Calculated properties

We ran DFT-PBEsol on PtNb4 in #69 (remark: without LO-TO splitting) and found that its highest phonon wavenumber at q = 0 (without LO–TO splitting) is 213 1/cm.